First-principles data

Compound & Space group & Case & Theory & Remark & Result \\
\hline
CdPd$_{5}$AlGa & I4mm, no. 107 & - & PET-OMat-S (machine-learned potential) & - & softest optical mode frequency at q = 0 (negative if unstable) 93.63 cm^-1 \\
Sc5Ag4Si & P4/mmm & - & HSE & - & softest optical mode frequency at q = 0 (negative if unstable) 39.73 cm^-1 \\
NaSr$_{2}$Ca$_{2}$B$_{3}$N$_{6}$ & Fmmm, no. 69 & - & SevenNet-l3i5 (machine-learned potential) & - & softest optical mode frequency at q = 0 (negative if unstable) 62.44 cm^-1 \\
FePdSb & P4/nmm, no. 129 & - & GGA-PBEsol & - & softest optical mode frequency at q = 0 (negative if unstable) 72.90 cm^-1; RI at 193 nm 1.430; optical constant k at λ = 193 nm 2.185 \\
RuPtAl2 & P4/mmm & - & vdW-DF2 & - & softest optical mode frequency at q = 0 (negative if unstable) 97.87 cm^-1; optical reflectivity at a wavelength of 589 nm 51.03 %; RI at 589 nm 3.252; optical constant k at λ = 589 nm 2.913; RI at 193 nm 2.211; optical constant k at λ = 193 nm 2.092 \\
Pt$_{5}$Si$_{3}$ & Pbam, no. 55 & - & PET-OMAD-S (machine-learned potential) & - & softest optical mode frequency at q = 0 (negative if unstable) -29.14 cm^-1 \\
NbCu$_{4}$ & I4/m, no. 87 & - & GGA-PBEsol & - & softest optical mode frequency at q = 0 (negative if unstable) 133.2 cm^-1 \\
Co$_{3}$CuN & Pm$\bar{3}$m, no. 221 & - & HSE & - & softest optical mode frequency at q = 0 (negative if unstable) 162.7 cm^-1 \\
RuTe5 & Cmmm & - & MACE-MPA-0 (machine-learned potential) & doubtful: it relaxed to a cell whose proportions differ from the given one's by over 8% & softest optical mode frequency at q = 0 (negative if unstable) -69.36 cm^-1 \\
C$_{7}$Cl$_{5}$N & Pc, no. 7 & - & rVV10 & - & softest optical mode frequency at q = 0 (negative if unstable) 18.00 cm^-1 \\
Sr$_{2}$AuO$_{2}$I & R$\bar{3}$m, no. 166 & - & GGA-PBEsol & - & softest optical mode frequency at q = 0 (negative if unstable) 50.70 cm^-1; ε$_{∞}$ (isotropic average) 4.289; n$_{∞}$ (orientational average) 2.071; birefringence Δn (n$_{e}$ − n$_{o}$) 0.022 \\
Sr2MgSn3 & Cm & - & PET-OMat-S (machine-learned potential) & - & softest optical mode frequency at q = 0 (negative if unstable) 61.92 cm^-1 \\
BaSr$_{2}$SnO & P4/mmm, no. 123 & - & GGA-PBEsol & - & softest optical mode frequency at q = 0 (negative if unstable) 63.33 cm^-1 \\
Ru5Rh3 & Im-3m & - & GGA-PBEsol & - & softest optical mode frequency at q = 0 (negative if unstable) -231.4 cm^-1 \\
Mg$_{4}$GeTeSe$_{4}$ & I4/m, no. 87 & - & PET-OMat-S (machine-learned potential) & - & softest optical mode frequency at q = 0 (negative if unstable) 46.97 cm^-1 \\
PbZn$_{2}$O$_{3}$ & Immm, no. 71 & - & GGA-PBEsol & - & softest optical mode frequency at q = 0 (negative if unstable) -147.4 cm^-1; ε$_{∞}$ (isotropic average) 7.090; n$_{∞}$ (orientational average) 2.663 \\
Hf$_{3}$Mo$_{2}$C$_{2}$N$_{3}$ & R3m, no. 160 & - & MACE-MPA-0 (machine-learned potential) & - & softest optical mode frequency at q = 0 (negative if unstable) 64.89 cm^-1 \\
Fe$_{3}$Al$_{2}$Ga & P$\bar{3}$m1, no. 164 & - & DFT-LDA & - & softest optical mode frequency at q = 0 (negative if unstable) 160.2 cm^-1 \\
rock-salt ScN & Fm-3m & +0.5% biaxial strain in the (001) plane & r²SCAN & - & softest optical mode frequency at q = 0 (negative if unstable) 289.3 cm^-1 \\
SrTiH4 & R-3m & - & vdW-DF3-opt2 & - & softest optical mode frequency at q = 0 (negative if unstable) 124.7 cm^-1 \\
SrPbO$_{2}$ & P$\bar{3}$m1, no. 164 & - & GGA-PBEsol & - & softest optical mode frequency at q = 0 (negative if unstable) 43.85 cm^-1 \\
Pb2SnSiP4 & I-4 & - & PET-OMat-S (machine-learned potential) & - & softest optical mode frequency at q = 0 (negative if unstable) 44.25 cm^-1 \\
MnNi$_{14}$Sn & P4/mmm, no. 123 & - & MACE-MPA-0 (machine-learned potential) & - & softest optical mode frequency at q = 0 (negative if unstable) 83.67 cm^-1 \\
Hf$_{3}$Sc$_{2}$In$_{3}$ & Immm, no. 71 & - & MACE-MPA-0 (machine-learned potential) & - & softest optical mode frequency at q = 0 (negative if unstable) 68.28 cm^-1 \\
TiPdSi & P6$_{3}$mc, no. 186 & - & MACE-MPA-0 (machine-learned potential) & doubtful: it relaxed to a cell whose proportions differ from the given one's by over 8% & softest optical mode frequency at q = 0 (negative if unstable) 117.1 cm^-1 \\
tetragonal double perovskite strontium iron niobate & - & - & MACE-MPA-0 (machine-learned potential) & not the ground state & softest optical mode frequency at q = 0 (negative if unstable) -52.63 cm^-1 \\
Cu3TaS3Te & R3m & - & GGA-PBEsol & - & softest optical mode frequency at q = 0 (negative if unstable) 79.02 cm^-1 \\
CsNbCl$_{6}$ (caesium hexachloroniobate(V)) & R$\bar{3}$m, no. 166 & - & GGA-PBEsol & - & softest optical mode frequency at q = 0 (negative if unstable) -28.06 cm^-1 \\
Pb2GeSe4 & P21/m & - & PET-OMAD-S (machine-learned potential) & - & softest optical mode frequency at q = 0 (negative if unstable) -53.42 cm^-1 \\
UNi$_{4}$Al & F$\bar{4}$3m, no. 216 & (001)-plane biaxial strain: +3%, cell clamped out of plane & r²SCAN & - & softest optical mode frequency at q = 0 (negative if unstable) -48.60 cm^-1 \\
Sr$_{3}$Ag$_{2}$Zn$_{2}$Sb$_{4}$ & P$\bar{3}$m1, no. 164 & - & MACE-MPA-0 (machine-learned potential) & - & softest optical mode frequency at q = 0 (negative if unstable) 27.27 cm^-1 \\
Ca$_{4}$Ni$_{4}$Pb & C2/m, no. 12 & - & MACE-MPA-0 (machine-learned potential) & - & softest optical mode frequency at q = 0 (negative if unstable) 55.68 cm^-1 \\